Computed values

Crystal; Space group; Method; Remark; Formation energy [eV per atom]
tetragonal MoCaSe4; I4_1/a; MS2; doubtful: it includes the strain energy of another functional's geometry; -0.66
tetragonal Ta2Hf2C3; I4/mmm; DFT-HSE06; doubtful: it includes the strain energy of another functional's geometry; -0.75
rhombohedral AlGa3BP5; R3m; DFT-PBEsol; -; -0.29
tetragonal Ag3RuSc4; P4/mmm; DFT-r2SCAN; -; -0.41
monoclinic TaZrSi2; P2_1/m; DFT-HSE06; -; -0.74
rhombohedral CdSiF6; R-3; PET-MAD-S 1.6+D3(BJ) (machine-learned potential); -; -3.11
tetragonal ZnAgNi2; P4/mmm; MACE-MPA-0 (machine-learned potential); doubtful: it relaxed to a cell whose proportions differ from the given one's by over 8%; 0.01
orthorhombic ordered GaP0.8Sb0.2; Imm2; BLYP; -; -0.37
rhombohedral ordered In0.75Ga0.25Se; R3m; DFT (LDA); doubtful: it includes the strain energy of another functional's geometry; -0.50
In4BP2Sb3; R3m; PET-OMAD-S (machine-learned potential); -; 0.08
trigonal Nb2YK2CsO8; P-3m1; DFT (LDA); doubtful: it includes the strain energy of another functional's geometry; -2.94
triclinic ordered RbSbS0.5TeSe0.5; P1; DFT-PBEsol; -; -0.56
tetragonal Ga2InZr; I-4m2; SCAN; -; -0.50
monoclinic Ga2InBAs4; Cm; PET-OMat-S (machine-learned potential); -; -0.07
cubic Hf3N4; -; MS1; -; -1.61
HfTiRh6; P4/mmm; r2SCAN+SOC; -; -0.72